Task: estimate the DFT (LDA) result for the (10-10) surface of In3Al3P3Sb2As (P31m) (6.3 Å film).
Answer: electron affinity χ 4.76 eV

Task: estimate the PBE+D3(BJ) result for NaCl-type BaS(001) surface (9.6 Å thick).
Answer: ionisation energy 4.18 eV
Measurements on BaS (cubic, Fm-3m) find an ionisation energy of 4.9 eV (298 K, photoelectric threshold).

Q: What does DFT (r2SCAN) give for the (11-20) surface of ThCd2 (P6/mmm) (10.0 Å film)?
A: The mean nearest-neighbour distance is 3.067 Å, the slab thickness between the outermost nuclei is 7.947 Å and the shortest interatomic distance d$_{min}$ is 2.855 Å.

Task: estimate the PET-OMAD-S (machine-learned potential) result for the (110) surface of LiPd2Sn (Fm-3m) (6.7 Å film).
Answer: surface energy γ 0.95 J/m^2

Task: estimate the DFT (r2SCAN) result for Pt$_3$Ag$_2$ (C2/m).
Answer: heat of formation 0.02 eV per atom

Q: What does DFT-PBE give for In2GaAlSb4 (Cm)?
A: The atomic volume is 33.2 Å³ per atom.

Task: estimate the DFT-PBE result for ordered Hf$_{0.5}$Ti$_{0.5}$Si$_2$(010) surface (Amm2) (5.4 Å thick).
Answer: mean nearest-neighbour distance 2.517 Å, slab thickness between the outermost nuclei 3.867 Å and shortest interatomic distance d$_{min}$ 2.365 Å

Q: What does DFT-PBEsol give for a neutral C vacancy (site 2 of 2) in 4H-GeC (32-atom supercell at -2% (0001) epitaxial strain)?
A: The calculated highest occupied to lowest unoccupied eigenvalue gap is 0.000 eV.

Task: estimate the DFT-PBEsol result for Ni(001) surface (5.2 Å thick).
Answer: mean density of states in a window of roughly ±0.2 eV centred on E$_F$ 1.617 states/eV per atom, spin polarization around the Fermi energy -76.71 % and maximum local spin moment 0.736 Bohr magnetons

Q: What does DFT-PBE give for Cd2Zn3S3Se2 (R3m) (remark: doubtful: it includes the strain energy of another functional's geometry)?
A: The heat of formation is -0.69 eV per atom.

Q: What does DFT (r2SCAN) give for tetragonal FeTe (P4/nmm)?
A: The magnetic moment per atom is 1.21 Bohr magnetons per atom.

Q: What does PBE+D3 give for ordered Mg$_{0.5}$Cd$_{0.5}$Se(11$\bar{2}$0) surface (P3m1) (4.3 Å thick)?
A: The electron affinity χ is 3.59 eV.